Calculated properties

Q: What does HSE06 hybrid DFT give for a defect pair of an oxygen vacancy and carbon at the silicon position (VO–CSi) in alpha-quartz silica (μ<sub>tot</sub>(q = +1) = 1 μB, μ<sub>tot</sub>(q = 0) = 0 μB, q = 0 in a metastable atomic configuration) (remark: one charge is never the lowest (negative U); such values missed their lab check)?
A: The Franck–Condon shift d<sub>FC</sub> in charge state +1, from the geometry of charge state 0 is 3.39 eV and the Franck–Condon shift d<sub>FC</sub> in charge state 0, from the geometry of charge state +1 is 2.93 eV.

Task: estimate the r2SCAN meta-GGA result for a defect pair of interstitial hydrogen and an oxygen vacancy (H<sub>i</sub>–V<sub>O</sub>) in monoclinic hafnium oxide (P2<sub>1</sub>/c, #14) (3-fold Hf-coordinated O site, mean distance 2.08 Å, total magnetic moment 1 μB for q = 0 and 0 μB for q = -1, metastable configuration for q = -1) (remark: one charge is never the lowest (negative U); such values missed their lab check).
Answer: Franck–Condon shift d<sub>FC</sub> in charge state 0, from the geometry of charge state -1 1.64 eV